DFT results

At the optB86b-vdW on r2SCAN geometries level, Sb dissolved in Ru2Al3 [#139] (rich limits set by the pure elements or spontaneous vacancies, ignoring other compounds) (remark: the same calculation in r2SCAN missed its lab check; this route is in doubt) shows an equilibrium Ea for Ru-vacancy-assisted diffusion from the ground-state site, Ru-rich of 8.23 eV, an activation energy for Al-vacancy-mediated diffusion at equilibrium under Ru-rich conditions, referenced to the most stable site of 2.76 eV, an activation energy for Ru-vacancy-mediated diffusion at equilibrium under Al-rich conditions, referenced to the most stable site of 3.77 eV and an equilibrium Ea for Al-vacancy-assisted diffusion from the ground-state site, Al-rich of 3.88 eV. According to DFT-r2SCAN, dissolved In in RuTi [Pm-3m] (rich limits set by the pure elements or spontaneous vacancies, ignoring other compounds) (remark: this method missed its lab check; this route is in doubt) has an equilibrium Ea for Ru-vacancy-assisted diffusion from the ground-state site, Ru-rich of 9.74 eV, an activation energy for Ti-vacancy-mediated diffusion at equilibrium under Ru-rich conditions, referenced to the most stable site of 4.83 eV, an activation energy for Ru-vacancy-mediated diffusion at equilibrium under Ti-rich conditions, referenced to the most stable site of 5.32 eV and an equilibrium Ea for Ti-vacancy-assisted diffusion from the ground-state site, Ti-rich of 7.20 eV.